Calculated properties

We ran DD-RSH-CAM on orthorhombic ordered Zn₀.₅Cd₀.₅I₂ [#17] and found that its computed band gap is 4.54 eV.
When cubic SrMgAlNbO₆ [#216] is calculated with DD-RSH-CAM, the computed band gap is 4.42 eV.